Cu2Pt intermetallic (Fd-3m) by DFT-LDA => enthalpy of formation -0.03 eV per atom
ZrTiNi intermetallic (P4/nmm) by r²SCAN-L => enthalpy of formation -0.26 eV per atom
MgCd5 intermetallic (P-62m) by HSE => enthalpy of formation -0.05 eV per atom
InGa4As2Sb3 (R3m) by rev-vdW-DF2 (remark: doubtful: it includes the strain energy of another functional's geometry) => enthalpy of formation -0.16 eV per atom
K3La3S3Te2Se (Cm) by N12 => enthalpy of formation -1.63 eV per atom
Ag2GeSeTe2 (Cmc21) by PET-MAD-S 1.6 (machine-learned potential) => enthalpy of formation -0.12 eV per atom
RbTlGe2Cl6 (R3) by DFT-LDA => enthalpy of formation -1.25 eV per atom
Cd5HgZn2Te8 (P3m1) by MS0 (remark: doubtful: it includes the strain energy of another functional's geometry) => enthalpy of formation -0.40 eV per atom
magnesium tin telluride (Mg2SnTe3) (P-3m1) by GGA-PBEsol => enthalpy of formation -0.63 eV per atom
HfAg2 intermetallic (P6/mmm) by RPA@r²SCAN => enthalpy of formation 0.08 eV per atom
SrSeO4 (strontium selenate) (I41/amd) by r²SCAN+rVV10 => enthalpy of formation -1.88 eV per atom [observed: SrSeO4 (P21/c): formation enthalpy -1143 kJ/mol, or -1.974 eV/atom (298 K)]
yttrium titanium silicide (YTiSi) (P4/nmm) by r²SCAN+rVV10 => enthalpy of formation -0.74 eV per atom
Ti3Mo2Pd intermetallic (P4/mmm) by WC (remark: doubtful: it includes the strain energy of another functional's geometry) => enthalpy of formation -0.31 eV per atom
Cd2SePo (I-42d) by rVV10 => enthalpy of formation -0.37 eV per atom
CrPt2Pd intermetallic (P4/mmm) by r²SCAN => enthalpy of formation -0.28 eV per atom
sodium beryllium arsenide (NaBeAs) (P-6m2) by MACE-MPA-0 (machine-learned potential) => enthalpy of formation -0.39 eV per atom